Calculated properties

Formula  System  Functional  Remark  Result
a-In-Zn-O (cation ratio In:Zn = 5:1)  In atom (bonded to 6 O at 2.07 to 2.38 Å), pristine, quenched model 4  r2SCAN  such values missed their lab check, which had only other elements; a learned potential made the glass  quadrupole coupling C_Q of ¹¹⁵In 190 MHz; field-gradient asymmetry η 0.57
Ge(111) terminated with one F per outermost Ge atom  etch step Cl2(g) → Cl (on a further Ge) + Cl (on a further Ge), with the surface's Ge-Ge and Ge-Ge parted, and Ge-F formed (the first reaction of Cl2 near the Ge-Ge back bond of (*Ge)GeF3; once the site has reacted with 2 F2), periodic surface cell, 1.25 nm² in area  transition-state theory on r2SCAN+rVV10  this method missed its lab check on barriers; an adsorbed atom starts beneath the surface; another bond may react more easily  log10 of the rate of crossing the barrier in s⁻¹ (from the gas at 1 Torr, per free site, 25 °C) -8.9; log10 of the rate of crossing the barrier in s⁻¹ (from the gas at 1 Torr, per free site, 250 °C) -4.0; log10 of the rate of crossing the barrier in s⁻¹ (from the gas at 1 Torr, per free site, 600 °C) -1.3; log10 of the rate constant of crossing the barrier in s⁻¹ (from the adsorbed state, 25 °C) -2.9; log10 of the rate constant of crossing the barrier in s⁻¹ (from the adsorbed state, 250 °C) 3.7; log10 of the rate constant of crossing the barrier in s⁻¹ (from the adsorbed state, 600 °C) 7.2